First-principles data

Bi3InSb2Te9, V_Te^0 (site 7 of 9) in a sheet, supercell of 30 atoms / DFT (r2SCAN) / ionization energy: 4.9 eV
(001)-oriented wolframite-type MgWO4 surface (P2/c), d_slab = 9.9 Å / WC / ionization energy: 7.2 eV
(100)-oriented SnHg3S4 surface (I-42m), d_slab = 15.0 Å / SG4 / ionization energy: 4.6 eV
(001)-oriented Ca2FeN2 surface (C2/m), d_slab = 11.2 Å / DFT (r2SCAN) (remark: not the ground state) / ionization energy: 1.5 eV